Compound; Symmetry; System; Theory; Result
In2GaSe2S; -; sheet, uniaxial ε = -1.5% along the shortest lattice translation; PBEsol; "strain energy 1.418 meV/atom; uniaxial stress as force per unit width (positive for tension) -0.904 N/m"
Li2IrOsO6; R-3; (0001)-plane biaxial strain: -3%; PBE; cell volume per atom 9.8 Å^3/atom
LiIr6P4; P-6m2; cell parameters taken from LiCo6P4; WC; average DOS within approximately ±0.4 eV of the Fermi level 0.283 states/eV per atom
W4S3Se5; P3m1; (0001)-plane biaxial strain: +2%; GFN1-xTB (tight binding); "strain energy 9.422 meV/atom; half-trace of the in-plane stress tensor (compression negative) 4.030 GPa"